{"formula": "Ti4IrGa", "sg": "C2/m", "xc": "r2SCAN", "wavelength (dip in reflectance) [nm]": 410, "reflectance (dip in reflectance) [%]": 49}
{"formula": "C8H10Br2N6O2Zn", "sg": "P-1", "xc": "r²SCAN+rVV10", "distance to the next valence band [eV]": 0.00}